| compound | case | theory | remark | A_iso(²⁹Si) [MHz] | anisotropic part b of the silicon-29 hyperfine interaction (where A∥ = a + 2b) [MHz] |
|---|---|---|---|---|---|
| 4H-SiC | silicon-titanium pair (Si(C)–Ti(Si)), 4H polytype, charge -1, spin 1/2, on the quasi-cubic site of C and the quasi-cubic site of Si, about Cs symmetry, nucleus: Si with 4 C at 1.83 to 1.95 Å and 1 Ti at 2.64 Å, 2.64 Å from the atom with the most spin, mean of 2 alike | r²SCAN on HSE06 geometries | a mean over unlike nuclei or directions; rough, as it's sensitive to the k-mesh; the isotropic part lacks core polarization | -11.3 | -0.82 |